First-principles data

When rhombohedral PtAgO3 [R-3, #148] is calculated with r2SCAN meta-GGA, the atomic volume is 12.6 Å³/atom. When orthorhombic LiB6C [Cmce, #64] is calculated with r2SCAN meta-GGA, the theoretical density is 2.54 g cm⁻³, the signed distance to the hull of all other phases (positive above) is 11 meV atom⁻¹ and the cohesive energy (E_coh) is 6.06 eV atom⁻¹.